Calculated properties

Calculations on Ti2La3N3O4 (I-4m2) (-4.5% biaxial strain in the (001) plane, other dimensions held) with CHGNet 0.3.0 (machine-learned potential) yield a strain-induced change in total energy of 69.70 meV/atom and an average in-plane stress (tensile positive) of -21.81 GPa.